Calculated properties

Q: What does HSE03 give for ZnCd3P8 (C222) (remark: doubtful: it includes the strain energy of another functional's geometry)?
A: The energy of mixing from CdP2 and ZnP2 in the I4122 structure is 3.220 meV/atom.

Q: What does HSE03 give for Zn3CdP8 (C222) (remark: doubtful: it includes the strain energy of another functional's geometry)?
A: The energy of mixing from CdP2 and ZnP2 in the I4122 structure is 4.158 meV/atom.

Q: What does PBE+D3 give for ZnCdP4 (#22)?
A: The energy of mixing from CdP2 and ZnP2 in the I4122 structure is 0.330 meV/atom.